Simulation summary

Q: What does PET-OMAD-S (machine-learned potential) give for Hf4Zr2GaBi2 intermetallic (No. 38)?
A: The shear modulus (Hill average) is 48.67 GPa, the Young's modulus (Hill average) is 126.6 GPa, the energy of mixing from Hf6GaBi2 and Zr6GaBi2 in the P-62m structure is -27.62 meV/atom, the Poisson's ratio (Hill average) is 0.301, the longitudinal speed of sound in a polycrystal is 3.807 km/s and the transverse speed of sound in a polycrystal is 2.032 km/s.